Within DFT-PBEsol, Cs2Ge2Br3I3 (Cm) (ε_biax = -2.4% in the (001) plane) is found to have a mean atomic volume of 36 Å^3/atom.
Within PBE+D3(BJ), AuBiBr4 (Cmmm) is found to have a calculated minimum direct band gap of 0.566 eV.